a 180°-twisted ZrSe2 bilayer with AbC AcB stacking (under 8 GPa of vertical compressive stress, atomic planes lettered upward, capitals mark anions) was studied in HSE06 on r2SCAN+rVV10 geometries (remark: not checked against measurements), where its E_v(Γ) vs. top-surface vacuum level equals -6.133 eV, its contribution of layer 1 from the bottom to the valence band maximum equals 56 %, its contribution of layer 2 from the bottom to the valence band maximum equals 44 %, its M-point conduction-band minimum (CBM) measured from the upper-surface vacuum level equals -4.951 eV, its fraction of the CBM probability density in layer 1 from the bottom equals 40 % and its fraction of the CBM probability density in layer 2 from the bottom equals 60 %.

an isolated pair of neutral S and Hf atoms (lowest electronic state found, relative to the separate atoms) was studied in scalar-relativistic ωB97M-V (remark: not checked against measurements; lacks spin-orbit coupling, which matters here), where its V(r = 1.5 Å) equals 9.866 eV, its V(r = 1.6 Å) equals 3.703 eV, its V(r = 1.8 Å) equals -3.125 eV and its V(r = 2 Å) equals -5.670 eV.

Within one-shot HSE06 on r2SCAN+rVV10 orbitals and geometries, a free-standing (001) slab of polar orthorhombic (Pca21) HfO2 with 6 cation layers (polar axis c, 1×2 cell, with 2 × (OH⁻ added on the positive face and H⁺ added on the negative face), doped with 1 Al for Hf and 1 F for O per 52 Å² cell, dopants in the outermost cation layer at the polarization's negative face) (remark: not checked against measurements; sensitive to the arrangement of H; the k-mesh can miss a band edge) is found to have an ionization potential of the positively poled surface of 7.44 eV, an ionization potential of the negatively polarized surface of 7.43 eV, a depth of the conduction band minimum below the vacuum level of the positive polar face of 1.98 eV, an EA of the negatively polarized surface of 1.97 eV and a theoretical electronic band gap (counting any surface states) of 5.5 eV.

Within r2SCAN, CaPdPb in Pnma (r2SCAN structure, axes b < a < c) is found to have a (ρ₀λ)_a, constant mean free path of 25.4 ×10⁻¹⁶ Ω m², a b-axis ρ₀λ figure of merit in the constant-mean-free-path approximation of 19.2 ×10⁻¹⁶ Ω m², a ρ₀λ product along c (constant mean free path approximation) of 17.4 ×10⁻¹⁶ Ω m² and a ρ×λ figure of merit (constant mean free path, from the isotropic average of the conductivity tensor) of 20.2 ×10⁻¹⁶ Ω m².

NH3 on the (0001) surface of low quartz, α-SiO2, with 9.7 F per nm² (adsorbed without dissociation, 0.70/nm²) was studied in RPA@PBEsol//r2SCAN+rVV10 (remark: not checked against measurements), where its adsorbate binding energy E_b (more negative = stronger binding) equals -0.50 eV.

An In atom (with a share of the trapped electrons; neighbours O at 2.12, 2.17, 2.20 and 2.25 Å; nearest metal In at 2.87 Å; 2.12 Å from the defect) at an O vacancy holding one H (charge -1; as H on metal; the missing O was bonded to 3 In; nearest metals In at 2.1 Å, In at 2.1 Å, In at 2.2 Å, Ga at 3.3 Å and In at 3.3 Å) in amorphous In-Ga-Zn oxide (In:Ga:Zn = 2:1:2) was studied in r2SCAN (remark: a learned potential made the glass; metals trap two of the electrons, and in HSE06 such forms are almost never as stable as charge +1), where its additional s electron count in the atom's sphere compared with its defect-free value equals 0.07.

a substitutional W impurity at a lattice site 1.9 Å beneath the (100) surface of Pd was studied in RPBE on rescaled rev-vdW-DF2 geometries (remark: the same calculation in rev-vdW-DF2 missed its lab check on pure metals), where its E_sub (W replacing Pd, solid W and Pd as references) equals -1.48 eV and its segregation energy relative to the equivalent site 3.9 Å below the surface (negative if this site is favored) equals -0.15 eV.

Within r2SCAN+rVV10, the removal of one surface atom as Ti(g) on initially bare TiN(100), after adsorbing 16.8 Br per nm² (0.71 nm² cell) (remark: not checked against measurements; a rebuilt layer, which a real surface needn't reach; an upper bound; the slab may be too thin) is found to have a removal energy at the easiest site found, with any ligands taken from the surface of 11.00 eV.

Within r2SCAN, a vacancy of Ge next to interstitial F in zinc-blende SiGe in F-43m (an ordered alloy, net spin 0 μB at charge +1 and 1 μB at charge 0) (remark: the same atoms are lower as another defect; one charge is never the lowest (negative U); one charge would lose its carrier to a band; from an extrapolated curve; such barriers missed their lab check, and real ones can be far lower) is found to have a classical barrier for electron capture at charge state +1 (configuration-coordinate diagram) of 1.18 eV.

the gas-phase reaction HfI4 + cyclo[OSiH2OSiH2OSiH2] → Hf(OSiH2OSiH2OSiH2I)I3 (second reactant: a molecular model of a siloxane ring of three Si; surface modeled: silica) was studied in ωB97X-D3(BJ) (remark: the new group bends back onto the metal, which a surface may not allow; the bond is only partly broken in the product), where its r_Hf–I (broken bond, product geometry) equals 3.12 angstrom, its BO_Mayer(Hf–I) of the broken bond in the product equals 0.34, its new Hf–O bond length in the product equals 1.91 angstrom, its product Mayer bond order for the newly created Hf–O bond equals 1.09, its new Si–I bond length in the product equals 2.46 angstrom and its product Mayer bond order for the newly created Si–I bond equals 1.00.

Within scalar-relativistic PBE0, a free pair of neutral helium and zinc atoms (lowest electronic state found, head-on collision, vs. center-of-mass energy) (remark: not checked against measurements) is found to have a distance of closest approach at 1 eV of 1.823 angstrom, a distance of closest approach at 3 eV of 1.409 angstrom, a distance of closest approach at 10 eV of 1.056 angstrom, a distance of closest approach at 30 eV of 0.804 angstrom, a distance of closest approach at 100 eV of 0.555 angstrom and a distance of closest approach at 300 eV of 0.3696 angstrom.

Within ωB97X-D3(BJ), gaseous PtO⁺ (quartet, cation of: platinum monoxide) is found to have a zero-point vibrational energy of 0.051 eV and a vibrational wavenumber in the harmonic approximation of 822 cm⁻¹.

Within PBEsol (partly with r2SCAN force constants) + T-matrix and Boltzmann transport, a substitutional Li impurity at the In site (Li_In) in ZB indium arsenide (q = -2, defect density 1×10²⁰ cm⁻³, without phonon-carrier scattering) (remark: the same calculation in r2SCAN missed its lab check on dopants that give free carriers; the defect's scattering is probably a little low; the change in the bonds probably reaches beyond the atoms calculated; the host's gap nearly or wholly closes in this functional) is found to have a drop in κ_lat at room temperature of 50 % and a Δ(1/κ) at room temperature of 49 m K/kW.

A P vacancy (V_P) in zinc-blende gallium phosphide (charge 0, spin 1/2, about Cs symmetry, nucleus: P with 4 Ga at 2.35 to 2.37 Å, 2.36 Å from the atom with the most spin, mean of 2 alike) was studied in r2SCAN on HSE06 geometries (remark: this charge is never the stable one), where its site spin magnetisation (Voronoi-cell integration) equals 0.036 electrons.

Within r2SCAN+rVV10, the reaction Al-O + H2O → Al-OH + H-O of one molecule with one Al-O bond in glassy Zr2Al2O7 (at one 2.08 Å bond picked as typical, with the attacked Al bonded to 5 O, and the leaving O to 2 Al and 2 Zr at angles of 91°, 94° and 109° to the bond, in the product) (remark: a learned potential made the glass; other bonds change too) is found to have a separation between the Al under attack and the departing O of 3.06 angstrom, a distance of the molecule's oxygen atom from the attacked aluminum atom of 1.91 angstrom, a d(O_molecule–H_transferred) of 3.77 angstrom and an O···H distance (leaving atom to transferred atom) of 0.98 angstrom.

adsorbed SiCl4 on clean GaSb(110) (adsorbed without dissociation, 0.63/nm²) was studied in ωB97M-V//r2SCAN+rVV10 (remark: the same calculation in r2SCAN+rVV10 missed its lab check), where its adsorbate binding energy E_b (more negative = stronger binding) equals -0.56 eV.